Simulation summary

formula, symmetry, theory, magnetic moment per atom [Bohr magnetons per atom]
cesium titanium tungsten oxide (CsTiW2O8), C2/m, r²SCAN+U, 0.00